Task: estimate the r²SCAN+SOC result for VIr₈ (I4/mmm).
Answer: N(E) within ~0.4 eV of E_F 0.858 states/eV per atom

Q: What does r2SCAN give for HfTa₂Nb₃C₆ (P3m1)?
A: The N(E) within ~0.4 eV of E_F is 0.312 states/eV per atom.

Q: What does BEEF-vdW give for Ti10Mn8FeRu (I4/mmm)?
A: The N(E) within ~0.4 eV of E_F is 1.174 states/eV per atom, the spin polarisation of the electronic states near the Fermi level is -18.04 % and the highest spin moment of any atom is 0.810 μ_B.

Q: What does r2SCAN give for neutral hafnium on the titanium site (Hf_{Ti}) (site 1 of 4) in HfTi₉Ge₆ (P312) (32-atom cell)?
A: The N(E) within ~0.4 eV of E_F is 0.661 states/eV per atom.

Q: What does r2SCAN give for titanium on the vanadium site (Ti_{V}) (14-fold site) in V₂Ru₃Fe₃ (R3m) (1 in 8) (remark: doubtful)?
A: The N(E) within ~0.4 eV of E_F is 0.522 states/eV per atom, the spin polarisation of the electronic states near the Fermi level is 0.20 %, the total magnetization of the cell is 38.51 μ_B and the highest spin moment of any atom is 3.200 μ_B.

Task: estimate the PBEsol result for germanium on the titanium site (Ge_{Ti}) in δ′-dititanium nitride (1 in 20).
Answer: N(E) within ~0.4 eV of E_F 0.549 states/eV per atom

Task: estimate the r2SCAN result for La4AlInO (I4mm).
Answer: N(E) within ~0.4 eV of E_F 0.745 states/eV per atom, modulus of rigidity (Hill average) 24.74 GPa, Young's modulus (Voigt–Reuss–Hill average) 64.31 GPa, enthalpy of mixing ΔH_mix from the I4/mmm end members La₄Al₂O and La₄In₂O -5.207 meV/atom, Hill-averaged Poisson ratio 0.300 and longitudinal acoustic velocity (polycrystalline average) 3.904 km s⁻¹

Task: estimate the PBEsol result for lead on the magnesium site (Pb_{Mg}) in Ba₄Mg₃ (Cmmm) (1 in 12).
Answer: N(E) within ~0.4 eV of E_F 1.251 states/eV per atom

Q: What does PBEsol give for NbW₃Co₈ (P4̄m2)?
A: The N(E) within ~0.4 eV of E_F is 1.543 states/eV per atom, the spin polarisation of the electronic states near the Fermi level is -7.15 %, the highest spin moment of any atom is 0.271 μ_B and the enthalpy of mixing ΔH_mix from the Fd3̄m end members NbCo₂ and WCo₂ is 5.566 meV/atom.

Q: What does OFR2 give for alpha-tin?
A: The N(E) within ~0.4 eV of E_F is 0.066 states/eV per atom.

Q: What does r2SCAN give for Ga substituting for Ge in ThGe (Fm-3m) (1 in 16)?
A: The N(E) within ~0.4 eV of E_F is 0.401 states/eV per atom.

Task: estimate the r²SCAN+rVV10 result for neutral zinc on the titanium site (Zn_{Ti}) (site 1 of 2) in Ti₂Ir₂Co₂ZnAl (P4̄m2) (32-atom cell).
Answer: N(E) within ~0.4 eV of E_F 0.398 states/eV per atom, spin polarisation of the electronic states near the Fermi level 20.10 %, total magnetization of the cell 4.081 μ_B and highest spin moment of any atom 1.063 μ_B

Q: What does SCAN+rVV10 give for Ag₂Cu (P4/nmm)?
A: The N(E) within ~0.4 eV of E_F is 0.277 states/eV per atom.

Task: estimate the BLYP result for platinum on the gold site (Pt_{Au}) (next to 6 Au and 8 La) in La₂Au₃ (I4/mmm) (1 in 15).
Answer: N(E) within ~0.4 eV of E_F 0.632 states/eV per atom

Task: estimate the HSE06 result for MgZr3Ir2NiAlGa (Pm).
Answer: N(E) within ~0.4 eV of E_F 0.464 states/eV per atom

Q: What does AM05 give for Ti₁₆Nb₄C₁₅N (Cm)?
A: The N(E) within ~0.4 eV of E_F is 0.387 states/eV per atom.